DFT results

According to r2SCAN+rVV10, a free-standing (100) film of 8 cation layers cut from tetragonal (P42/nmc) ZrO2 (indexed on a 3.6 × 3.6 × 5.2 Å cell, with 3 × (O added as a peroxide) on each face per 37 Å² cell) (remark: not checked against measurements; it may have no barrier to the lower form; only metastable) has a distance between cation planes 1 and 2, counting from the side with the higher vacuum potential of 1.681 Å, a distance between cation planes 2 and 3, counting from the side with the higher vacuum potential of 1.862 Å, a distance between cation planes 3 and 4, counting from the side with the higher vacuum potential of 1.791 Å, a distance between cation planes 4 and 5, counting from the side with the higher vacuum potential of 1.786 Å, a distance between cation planes 5 and 6, counting from the side with the higher vacuum potential of 1.818 Å and a distance between cation planes 6 and 7, counting from the side with the higher vacuum potential of 1.832 Å.